Calculated properties

KAlO2 (space group P63/mmc); r2SCAN+D3(BJ)-ATM (remark: without LO-TO splitting); highest optical phonon frequency at Γ 798 cm^-1
Ta₃N (space group P-6m2); r2SCAN+SOC; electronic density of states near the Fermi level (within about 0.2 eV) 0.772 states/eV per atom; ⟨vF⟩ 3.549 10⁵ m/s